Simulation summary

| formula | case | method | remark | result |
|---|---|---|---|---|
| clean β-Si3N4(0001) surface | surface Si atom (bonded to 3 N, and to C of the adsorbate; 0.2 Å below the adsorbate-free surface's top heavy atom) beside reacted Ta(NMe2)5 (split into C8H23N4Ta (on N and Si), H (on N) and C2H6N (on Si)), coverage 0.67 per nm² | r²SCAN ΔSCF on r²SCAN+rVV10 geometries | its lab check passed, but had no case like this; the surface is metastable, as it has a lower form; other products may be lower | Si 2p3/2 core-level binding energy (CLBE, from the surface's pre-adsorption vacuum level, aligned to one measured peak) 106.23 eV; Si 2p3/2 BE shift from the substrate signal -0.58 eV; initial-state contribution to the substrate-referenced silicon 2p3/2 binding-energy shift -0.51 eV; core-hole screening contribution to the Si 2p3/2 BE shift relative to the substrate signal -0.07 eV |
| CH3–Si(111) with 100% coverage of the atop sites | surface Si atom (bonded to C and 2 Si, and to O of the adsorbate; 1.6 Å below the adsorbate-free surface's top heavy atom) beside reacted RuO4 (split into HORu (with H from the slab, on C) and 3 × O (on Si)), coverage 0.87 per nm² | HSE06 ΔSCF on r²SCAN+rVV10 geometries | its lab check passed, but had no case like this; other products may be lower | Si 2p3/2 core-level binding energy (CLBE, from the surface's pre-adsorption vacuum level, aligned to one measured peak) 104.23 eV; Si 2p3/2 BE shift from the substrate signal 1.08 eV |
| bare CoSi2(111), ending in a Si-Co-Si trilayer | surface Si atom (bonded to 3 Co and 3 Si, and to Cl of the adsorbate; level with the adsorbate-free surface's top heavy atom; one of 2 alike) beside intact adsorbed AlMeCl2, coverage 0.91 per nm² | r²SCAN ΔSCF on r²SCAN+rVV10 geometries | its lab check passed, but had no case like this; at best metastable, as a reacted form is lower | Si 2p3/2 BE (vs. EF, one-point calibration to experiment) 99.58 eV; Si 2p3/2 BE shift from the substrate signal 0.19 eV; initial-state contribution to the substrate-referenced silicon 2p3/2 binding-energy shift 0.27 eV; core-hole screening contribution to the Si 2p3/2 BE shift relative to the substrate signal -0.08 eV |
| clean GaN(10-10) slab | Si atom (bonded to 3 H and N) of intact adsorbed SiH3(NiPr2), coverage 1.01 per nm² | PBEsol ΔSCF on r²SCAN+rVV10 geometries | its lab check passed, but had no case like this; at best metastable, as a reacted form is lower | Si 2p3/2 core-level binding energy (CLBE, from the surface's pre-adsorption vacuum level, aligned to one measured peak) 106.53 eV |
| hydroxylated monoclinic ZrO2(-111) surface (4.5 bridging OH/nm²) | Si atom (bonded to 2 H and 2 I, and to 2 O of the surface) of intact adsorbed SiH2I2, coverage 0.75 per nm² | PBEsol ΔSCF on r²SCAN+rVV10 geometries | its lab check passed, but had no case like this; at best metastable, as a reacted form is lower; a bond of the surface opens | Si 2p3/2 core-level binding energy (CLBE, from the surface's pre-adsorption vacuum level, aligned to one measured peak) 105.87 eV |
| bare GaAs(110) | Si atom (bonded to 4 O) of intact adsorbed Si(OEt)4, coverage 0.74 per nm² | HSE06 ΔSCF on r²SCAN+rVV10 geometries | its lab check passed, but had no case like this | Si 2p3/2 core-level binding energy (CLBE, from the surface's pre-adsorption vacuum level, aligned to one measured peak) 108.36 eV |
| bare Si0.5Ge0.5(100), with buckled dimers (p(2×2)) | surface Si atom (bonded to 3 Ge, and to C of the adsorbate; 0.4 Å below the adsorbate-free surface's top heavy atom) beside reacted GaEt3 (split into C4H10Ga (on Ge) and C2H5 (on Si)), coverage 0.82 per nm² | HSE06 ΔSCF on r²SCAN+rVV10 geometries | its lab check passed, but had no case like this; one random arrangement of the alloy; other products may be lower | Si 2p3/2 core-level binding energy (CLBE, from the surface's pre-adsorption vacuum level, aligned to one measured peak) 104.26 eV; Si 2p3/2 BE shift from the substrate signal 0.04 eV |
| bare Al(111) | Si atom (bonded to H and 3 Cl, and to Al of the surface) of intact adsorbed SiHCl3, coverage 0.91 per nm² | r²SCAN ΔSCF on r²SCAN+rVV10 geometries | its lab check passed, but had no case like this; partly dissociated, with a bond stretched by over 18%; at best metastable, as a reacted form is lower | Si 2p3/2 BE (vs. EF, one-point calibration to experiment) 100.93 eV |
| bare anatase TiO2(101) | Si atom (bonded to 2 H and 2 Cl) of intact adsorbed SiH2Cl2, coverage 0.86 per nm² | PBEsol ΔSCF on r²SCAN+rVV10 geometries | its lab check passed, but had no case like this; at best metastable, as a reacted form is lower | Si 2p3/2 core-level binding energy (CLBE, from the surface's pre-adsorption vacuum level, aligned to one measured peak) 108.18 eV |
| AlN(0001), with three F for every four top Al atoms | Si atom (bonded to 4 Cl, and to F of the surface) of intact adsorbed SiCl4, coverage 1.00 per nm² | r²SCAN ΔSCF on r²SCAN+rVV10 geometries | its lab check passed, but had no case like this; the slab has an unscreened polarization field; the slab's own field lowers the top's lines by roughly 0.55 eV against the substrate's; at best metastable, as a reacted form is lower; a bond of the surface opens | Si 2p3/2 core-level binding energy (CLBE, from the surface's pre-adsorption vacuum level, aligned to one measured peak) 111.11 eV |
| bare Au(111) | Si atom (in SiH3; bonded to 3 H, and to Au of the surface) of the adsorbed product of the step SiH4 → SiH3* + H*, coverage 0.86 per nm² | PBEsol ΔSCF on r²SCAN+rVV10 geometries | its lab check passed, but had no case like this; the real surface's full reconstruction is left out; the product may have lower forms | Si 2p3/2 BE (vs. EF, one-point calibration to experiment) 99.26 eV |
| bare α-quartz SiO2(0001), closed by siloxane bridges | surface Si atom (bonded to 4 O, and to N of the adsorbate; 0.1 Å above the adsorbate-free surface's top heavy atom) beside the adsorbed product of the step Hf(NEtMe)4 → Hf(NEtMe)3* + NEtMe*, coverage 0.70 per nm² | PBEsol ΔSCF on r²SCAN+rVV10 geometries | its lab check passed, but had no case like this; the product may have lower forms | Si 2p3/2 core-level binding energy (CLBE, from the surface's pre-adsorption vacuum level, aligned to one measured peak) 108.13 eV; Si 2p3/2 BE shift from the substrate signal -0.61 eV |
| amorphous HfO2 with 6.7 OH groups/nm² | Si atom (bonded to 4 I, and to 2 O of the surface) of intact adsorbed SiI4, coverage 0.84 per nm² | PBEsol ΔSCF on r²SCAN+rVV10 geometries | its lab check passed, but had no case like this; one small patch, and a learned potential made the glass; at best metastable, as a reacted form is lower | Si 2p3/2 core-level binding energy (CLBE, from the surface's pre-adsorption vacuum level, aligned to one measured peak) 106.86 eV |
| amorphous Si2N2O with 1.7 NH2, 3.4 OH and 3.4 NH per nm² | surface Si atom (bonded to O and 2 N, and to C of the adsorbate; 2.0 Å below the adsorbate-free surface's top heavy atom) beside reacted CF2 (inserted into a surface Si-N bond), coverage 0.85 per nm² | r²SCAN ΔSCF on r²SCAN+rVV10 geometries | its lab check passed, but had no case like this; one small patch, and a learned potential made the glass; the surface is metastable, as it has a lower form; other products may be lower | Si 2p3/2 core-level binding energy (CLBE, from the surface's pre-adsorption vacuum level, aligned to one measured peak) 106.65 eV; Si 2p3/2 BE shift from the substrate signal -0.01 eV; initial-state contribution to the substrate-referenced silicon 2p3/2 binding-energy shift -0.10 eV; core-hole screening contribution to the Si 2p3/2 BE shift relative to the substrate signal 0.09 eV |
| bare C54-TiSi2(001) | surface Si atom (bonded to 2 Si and 3 Ti, and to O and C of the adsorbate; level with the adsorbate-free surface's top heavy atom; one of 2 alike) beside intact adsorbed Mo(CO)6, coverage 0.64 per nm² | RPBE ΔSCF on r²SCAN+rVV10 geometries | its lab check passed, but had no case like this; the thin slab distorts; the surface is metastable, as it has a lower form; at best metastable, as a reacted form is lower | Si 2p3/2 BE (vs. EF, one-point calibration to experiment) 100.22 eV; Si 2p3/2 BE shift from the substrate signal 1.14 eV |
| 1 ML H(fcc)/Ru(0001) | Si atom (in C8H22N2Si; bonded to H and 2 N, and to 2 Ru of the surface) of reacted SiH2(NHtBu)2 (turned into C8H23N2Si (with H from the slab, on Ru)), coverage 0.63 per nm² | RPBE ΔSCF on r²SCAN+rVV10 geometries | its lab check passed, but had no case like this; other products may be lower | Si 2p3/2 BE (vs. EF, one-point calibration to experiment) 101.20 eV |